DFT results

1. Hf6VC7 [C2/m], neutral v_C (site 2 of 4), 42 atoms per supercell: r2SCAN density of states within about 0.4 eV of the Fermi level 0.209 states/eV per atom
2. FrCuO [Cmcm], (100) face, 6.1 Å thick: PBEsol electron affinity 1.4 eV
3. Ba2Hf3O8 [C2/m], (110) face, 5.7 Å thick: r2SCAN surface energy 1.0 J/m²
4. MnFeCo2 [P4/mmm], Ni_Fe, Ni doping level: 25%: HSE06 density of states within about 0.4 eV of the Fermi level 0.260 states/eV per atom, spin polarisation near the Fermi level -20.82 %, net spin moment of the cell 38.43 μB, largest spin moment on one atom 3.748 μB